First-principles data

compound & symmetry & case & theory & remark & result & measured \\
\hline
monoclinic gallia & - & strontium substitutional on gallium, on the Ga site with 6 O neighbours at a mean 2.00 Å, net spin 1 μB at charge +2 and 2 μB at charge +1 & DD-r2SCAN & the same atoms are lower as another defect; the spin is unsure; may be a broken-symmetry spin state & ΔQ (+2/+1) 2.56 amu^½ Å; largest atom displacement on changing charge state, +2/+1 0.21 Å & - \\
Hf–O bond cleavage of the Hf(OH)$_3$–OZr(OH)$_3$ cluster (a doped/mixed HfO$_2$ model) by OH⁻ in water & - & 3 further explicit waters, etchant at 1 mol/L, hydrolysis & ωB97M-V/C-PCM//B3LYP-D4 & this method missed its lab check; the change with temperature is unreliable; the metal has fewer neighbors than in many solids, so may react far more easily than its film; the metal may hold too few waters; ωB97M-V's barriers on metals are below measured ones; forms with a further bridge, which can be much lower, were left out & log10 of the per-bond transition state theory rate in s⁻¹ at 80 °C in 1 M etchant 1.9 & - \\
amorphous Ga-Zn oxide (Ga:Zn = 5:1) & - & O atom (bonded to 3 Ga; 3.20 Å from the defect) at interstitial H (charge +1; as a hydroxyl; nearest metals Ga at 2.5 Å, Ga at 2.6 Å, Ga at 2.6 Å, Ga at 2.7 Å and Ga at 3.3 Å) & r2SCAN meta-GGA & such values missed their lab check; a learned potential made the glass; includes a lasting rearrangement of the glass & ¹⁷O quadrupolar coupling constant C_Q 6.24 MHz; electric field gradient asymmetry parameter 0.11 & - \\
monoclinic HfO2 & P21/c & Y on Hf's site next to a vacancy of O, on the O site with 3 Hf neighbours at a mean 2.08 Å, net spin 0 μB at charge -1 and 1 μB at charge -2 & r2SCAN meta-GGA & the pair isn't bound at some charges; one charge would lose its carrier to a band; such values missed their lab check & lattice relaxation energy in charge state -1, starting from the relaxed structure of charge state -2 0.74 eV; electron–phonon coupling strength (Huang–Rhys factor) in charge state -1, from the geometry of charge state -2 18; effective harmonic phonon energy of the q = -1 potential energy curve in the -1/-2 configuration coordinate diagram 32 meV; effective harmonic phonon energy of the q = -2 potential energy curve in the -1/-2 configuration coordinate diagram 29 meV & - \\
aqueous-phase silicon–nitrogen bond hydrolysis assisted by H$_3$PO$_4$ in silicon nitride modeled as the Si(OH)$_3$-NHSi(NH$_2$)$_3$ cluster & - & 3 further explicit waters, etchant at 1 mol/L, associative path & PBE0-D3(BJ)/SMD//B3LYP-D4 & this method missed its lab check; in ωB97M-V/SMD it lies below a neighboring minimum, so is no barrier from that side & Gibbs free energy change from the isolated reactants to the second transition state (hydrogen transfer) at 25 °C 28.5 kJ mol⁻¹ & - \\
the aqueous cleavage of the Si-Si bond of Si(SiH3)(OH)2-SiH3 (a cluster model of silicon) by HF & - & no further explicit waters, etchant at 1 mol/L, direct path with no adduct & PBE0-D3(BJ)/SMD//B3LYP-D4 & this method missed its lab check & ΔG‡ at 25 °C (maximum rise in G from the reactants or any prior minimum) 151.3 kJ mol⁻¹; log10 of the per-bond transition state theory rate in s⁻¹ at 25 °C in 1 M etchant -13.7 & - \\
the gas-phase protolysis Ni(EtCp)2 + CH3OH → Ni(CH3O)(EtCp) + EtCpH & - & EtCpH: 1-ethylcyclopentadiene & r2SCAN-D4//ωB97X-D3(BJ) & the same calculation in ωB97M-V missed its lab check on activation energies; the saddle lies below the separated products & activation enthalpy ΔH‡ at 298 K for the triplet pathway from isolated reactants 67.9 kJ mol⁻¹ & - \\
phosphorus at the coincidence-lattice interface of molybdenum (110) with the nitrogen-terminated (0001) face of WC-type TaN & - & one solute atom per 1.05 nm², matched at 15:14 surface cells, rotated by 0.4°, TaN strained by 1.4% and -0.7% & r2SCAN meta-GGA & this method missed its lab check; an idealized interface, with no sites tried inside the TaN; the fracture surfaces are metastable & Rice-Wang change in work of separation per solute atom, solute on the TaN fracture surface (negative if embrittling) -0.91 eV; change in interfacial work of separation ΔW$_{sep}$ per area, solute on the TaN side after fracture -0.14 J/m2 & - \\
pristine TiN(100) & - & one impact of a neutral 25 eV Ar atom, incident along the normal, aimed at a point 0.1 Å from the highest atom, which is N, on a line that passes 0.10 Å from N at the top and 0.10 Å from Ti 2.2 Å below the top, slab at 0 K, depths below the host's highest atom, negative above it & r2SCAN molecular dynamics & one trajectory, not a mean & total kinetic energy of the slab atoms after 180.1 fs 7.56 eV; total kinetic energy of the slab atoms after 221.4 fs 6.56 eV & - \\
hafnium zirconate (HfZrO$_4$) & Pc & yttrium substitutional on zirconium, polar orthorhombic phase, Hf and Zr in alternate (001) planes, charge +1, spin 1, about C1 symmetry, nucleus: O with 2 Zr at 2.07 to 2.15 Å and 1 Hf at 2.16 Å, 2.58 Å from the atom with the most spin & DD-PBE0 on HSE06 geometries & a lower, rearranged state exists & isotropic hyperfine parameter a for ¹⁷O -5.92 MHz; electron–nuclear dipolar coupling constant T for ¹⁷O (A∥ = A$_{iso}$ + 2T) -7.35 MHz; integrated spin magnetization in the atom's Voronoi volume 0.096 electrons & - \\
amorphous In-Zn oxide (In:Zn = 2:1) & - & O atom (bonded to 3 In and 1 Zn at 1.97 to 2.37 Å), defect-free, quenched sample 7 & HSE06 on r2SCAN geometries & such values missed their lab check; a learned potential made the glass & ¹⁷O quadrupolar coupling constant C_Q -3.87 MHz & - \\
amorphous Si2N2O with 1.7 NH2, 3.4 OH and 3.4 NH per nm² & - & Cl atom (bonded to Al; accepting 2 H bonds from O) of intact adsorbed AlMe2Cl, coverage 0.85 per nm² & r2SCAN on r2SCAN+rVV10 geometries & one small patch, and a learned potential made the glass; the surface is metastable, as it has a lower form & ground-state Bader charge of Cl -0.81 e; Bader charge of Cl with the core hole (hole charge included) 0.00 e; core-hole-induced increase in the adsorbate's Bader electron count (overestimates CT) 0.11 & - \\
amorphous SiO$_2$ with a surface OH density of 4.1 nm⁻² & - & band of the O-H stretch of hydrogen-bonded OH bonded to Hf (one mode per cell) at the reacting site before the step O-H* + O-Hf(OH)3* → (O)2Hf(OH)2* + H2O (earlier: HfCl4 binds at O-H and loses Cl as HCl, then H2O replaces the grafted group's Cl with OH, releasing HCl (three times)), 1.5 nm² cell & DFT (PBEsol) & one small patch, and a learned potential made the glass & average interatomic distance in the bonds that stretch 0.978 Å & - \\
low-density non-crystalline InGaZnO$_4$ (mass density 5.24 g/cm³) & - & O atom (bonded to 1 In and 2 Ga; 3.60 Å from the defect) at interstitial H (charge +1; as a hydroxyl; nearest metals Ga at 2.4 Å, In at 2.6 Å, Zn at 2.7 Å, Ga at 2.9 Å and Zn at 3.4 Å) & HSE06 on r2SCAN geometries & such values missed their lab check; a learned potential made the glass & ¹⁷O quadrupolar coupling constant C_Q 5.51 MHz & - \\
Ge4SeS3 & P-1 & Sn on S's site, an ordered alloy, on the 2i site with 3 Ge neighbours at a mean 2.43 Å, in the growth that favours it most, with chemical potentials relative to the elements of -0.47 eV for Sn and -0.6 eV for S & r2SCAN+rVV10 with HSE06 band edges & not checked against measurements & midgap formation energy 2.34 eV & - \\
layered hexagonal (held flat) AlN with Ga on 4.17% of the cation sites and Lu on 4.17% of the cation sites & - & stress-free, one quasi-random Al44Ga2Lu2N48 cell & r2SCAN+rVV10 & - & average QTAIM atomic charge of Al 2.52 e; average QTAIM atomic charge of Ga 1.72 e; average QTAIM atomic charge of Lu 1.92 e; average QTAIM atomic charge of N -2.47 e & - \\
the reaction WOF4* → WOF3* + F* on Si-terminated tetragonal WSi2(112) precovered with 6.4 Cl per nm² & - & 1.24 nm² cell & RPBE//rev-vdW-DF2 & the surface itself rearranges; the layer has a lower arrangement that the search missed; may include a further rebuilding of the surface; the reactant is unbound in this method, so this means little & E$_a$ from the adsorbed reactant 0.96 eV & - \\
Co & Fm-3m & (221) surface, unreconstructed, vicinal to (111) & r2SCAN+rVV10 on rescaled PBEsol geometries & not checked against measurements & E$_{surf}$ 2.98 J/m2 & Co (Fm-3m): mean surface energy 2.282 J/m² (high temperature, near melting point) \\
zinc(II) oxide (ZnO) & - & vacancy-mediated beryllium diffusion on the zinc sublattice, path: the lowest for long-range travel, charge -2 & DFT (PBEsol) & a rival form or path lies close; not checked against measurements & lowest eigenvalue of the saddle-point elastic dipole tensor relative to the orientation-averaged ground state (positive for lattice expansion) 5.0 eV; middle eigenvalue of ΔP = P$_{saddle}$ − ⟨P$_{ground}$ state⟩, with ⟨ ⟩ the average over orientations (positive for lattice expansion) 6.1 eV; highest principal value of the activation elastic dipole tensor (saddle point minus orientation-averaged ground state, positive for expansion) 8.0 eV & - \\
iridium dioxide (IrO$_2$) & P4$_2$/mnm & solute Cr atoms, rich limits set by the pure elements or spontaneous vacancies, ignoring other compounds & r2SCAN meta-GGA & not checked against measurements & equilibrium activation energy for diffusion by the interstitial mechanism, relative to its most stable site (Ir-rich limit) 4.63 eV; equilibrium activation energy for diffusion by the interstitial mechanism, relative to its most stable site (O-rich limit) 7.48 eV & - \\
ruthenium metal (Ru) & P6$_3$/mmc & ordered alloy formed by replacing 1 out of every 16 Ru atoms with Si, neutral Ru15Si cell of symmetry P-6m2, in tension along [0001], other stresses relaxed & DFT (PBEsol) & - & tensile stress (true) at 1% extension 5.18 GPa; tensile stress (true) at 2.5% extension 12.4 GPa; tensile stress (true) at 5% extension 22.8 GPa; tensile stress (true) at 7.5% extension 31.2 GPa; tensile stress (true) at 10% extension 37.2 GPa; tensile stress (true) at 11.2% extension 38.3 GPa & - \\
gaseous ZrO2 & - & name: zirconium dioxide & binary-encounter-Bethe (BEB) theory on G0W0 levels//ωB97X-D3(BJ) & not checked against measurements & maximum total electron-impact ionization cross section 9.28 Å²; electron energy E$_{max}$ at peak ionization cross section 80 eV & - \\
gaseous As(vinyl)2 & - & name: divinylarsenic & G0W0@ωB97X-D3(BJ)//ωB97X-D3(BJ) & not checked against measurements & electron binding energy of occupied level 13, numbered downward from the highest with degenerate levels taken together 17.8 eV; electron binding energy of occupied level 14, numbered downward from the highest with degenerate levels taken together 18.8 eV; electron binding energy of occupied level 15, numbered downward from the highest with degenerate levels taken together 20.4 eV; electron binding energy of occupied level 16, numbered downward from the highest with degenerate levels taken together 24.3 eV; electron binding energy of occupied level 17, numbered downward from the highest with degenerate levels taken together 24.6 eV & - \\
boron nitride (BN) & F$\bar{4}$3m & hydrogen interstitial neighboring a vacant boron site, charge 0, spin 1, about C3v symmetry, nucleus: N with 4 B at 1.56 to 1.58 Å, 2.45 Å from the atom with the most spin, mean of 3 alike & PBEsol on HSE06 geometries & - & isotropic ¹⁴N hfcc 2.28 MHz; dipolar hyperfine coupling T of ¹⁴N (A∥ = A$_{iso}$ + 2T) 1.17 MHz; e²Qq/h (¹⁴N) 0.18 MHz; integrated spin magnetization in the atom's Voronoi volume 0.037 electrons & - \\
cubic yttrium(III) oxide & Ia$\bar{3}$ & vacant oxygen site neighboring a silicon substitutional on yttrium, charge +2, spin 1/2, on the Y site with 6 O at a mean 2.28 Å, about C1 symmetry, nucleus: Y with 5 O at 2.20 to 2.51 Å, 4.01 Å from the atom with the most spin & DD-PBE0 on HSE06 geometries & - & integrated spin magnetization in the atom's Voronoi volume 0.189 electrons & - \\
hydroxylated rutile SnO$_2$(110) with terminal OH at 4.7 nm⁻² and bridging OH at 4.7 nm⁻² & - & reaction O-Ga(NMe2)2* + H2O → O-Ga(NMe2)(OH)* + HNMe2 (co-reactant's ligand exchange; following O-H* + Ga(NMe2)3 → O-Ga(NMe2)2* + HNMe2; the grafted Ga is bonded to one O and one OH of the surface), 1.29 nm² cell & RPBE//r2SCAN+rVV10 & not checked against measurements; sensitive to the slab's thickness; the reference surface relaxed to a lower form; the starting surface has a lower form; the surface rearranged as it relaxed & energy cost of desorbing the gaseous product from the surface 0.90 eV & - \\
alpha-quartz germanium oxide & P3$_1$21 & vacant oxygen site neighboring a fluorine substitutional on oxygen, charge 0, spin 1/2, about C1 symmetry, nucleus: O with 2 Ge at 1.73 to 1.78 Å, 1.78 Å from the atom with the most spin, the higher in isotropic coupling's size of 2 such & DD-PBE0 on HSE06 geometries & this charge is never the stable one & isotropic hyperfine parameter a for ¹⁷O -59.6 MHz; electron–nuclear dipolar coupling constant T for ¹⁷O (A∥ = A$_{iso}$ + 2T) -12.1 MHz; e²qQ/h for ¹⁷O -7.22 MHz; integrated spin magnetization in the atom's Voronoi volume 0.072 electrons & - \\
gallium(III) arsenide (GaAs) & - & vacant arsenic site neighboring a beryllium substitutional on gallium, charge -1, spin 1/2, about Cs symmetry, nucleus: As with 4 Ga at 2.44 to 2.52 Å, 5.95 Å from the atom with the most spin, mean of 2 alike & DD-PBE0 on HSE06 geometries & this charge is never the stable one & C$_Q$(⁷⁵As) 26.2 MHz; integrated spin magnetization in the atom's Voronoi volume 0.025 electrons & - \\
cadmium(II) telluride (CdTe) & - & platinum interstitial & r2SCAN+rVV10 & the spin is unsure; a lower state may be missing & number of unpaired electrons in the +1 charge state 1; number of unpaired electrons in the 0 charge state 0.0; μ_Pt in the PAW sphere at defect charge state q = +1 0.28 Bohr magnetons & - \\
Sb_6 cluster on the clean RuO$_2$(110) surface & - & lowest heaped or upright form & DFT (PBEsol) & the slab's magnetism may be an artefact & d$_{min}$(Sb-Sb) in the cluster 2.76 Å; shortest adsorbate–O(surface) distance 2.03 Å; Σq_Bader over the cluster atoms 3.13 e; net spin magnetization of the cluster by Hirshfeld partitioning 0.0 Bohr magnetons; adhesion energy relative to the free cluster frozen in its supported geometry (positive = bound) 8.53 eV & - \\
excess Ti atom in non-crystalline AlN & - & mean over cells' lowest sites & PBEsol on r2SCAN geometries & not checked against measurements; a learned potential made the glass; an electronic state is unsure & trap level E$_t$ − E$_v$ (+2/+1) 1.18 eV & - \\
a-Al$_2$O$_3$ (7.2 OH/nm²) & - & C atom (in a molecule with no bond to the surface; bonded to H, 2 C and Ru; C-C 1.42 to 1.43 Å, C-Ru 2.19 Å; one of 2 alike) of intact adsorbed tricarbonyl(1,3-cyclohexadiene)ruthenium, coverage 0.90 per nm² & r2SCAN on r2SCAN+rVV10 geometries & one small patch, and a learned potential made the glass; the surface is metastable, as it has a lower form & ground-state Bader charge of C -0.13 e; Bader charge of C with the core hole (hole charge included) -1.21 e; core-hole-induced increase in the adsorbate's Bader electron count (overestimates CT) 0.06; highest minus lowest initial-state C 1s core-level shift (CLS) among like atoms 0.08 eV & - \\